Computed values

* Mg7Cd24ZnTe32 (Fmm2), (010) surface: r²SCAN E_surf 0.29 J m-2
* Cu3Au-type Cu3Pd, (111) slab: r²SCAN E_surf 1.51 J m-2